monoclinic HfO₂, Sc_Hf–S_O center, charge 0, spin 1/2, on the O site with 3 Hf at a mean 2.08 Å, about C1 symmetry, nucleus: Hf with 6 O at 2.07 to 2.19 Å and 1 S at 2.44 Å, 2.44 Å from the atom with the most spin by PBEsol on HSE06 geometries (remark: this charge is never the stable one) => Voronoi spin population of the atom 0.002 electrons
gaseous GaMe(NEt2), name: (diethylamido)(methyl)gallium by CCSD(T)//ωB97X-D3(BJ) (remark: not checked against measurements) => IE_v 7.05 eV, AIE 5.70 eV, EA_vert 0.78 eV, adiabatic electron affinity 1.34 eV, negative-ion vertical detachment energy 1.67 eV